First-principles data

- beta-N$_{4}$Si$_{3}$, nitrogen vacancy ($\mathrm{V_{N}}$), charge -2, spin 1/2, on the N site with 3 Si at a mean 1.74 Å, about Cs symmetry, nucleus: N with 3 Si at 1.71 to 1.82 Å, 3.79 Å from the atom with the most spin, mean of 2 alike: r²SCAN on HSE06 geometries quadrupole coupling eQVzz/h of ¹⁴N -2.15 MHz, net spin on the atom (in its Voronoi cell) 0.053 electrons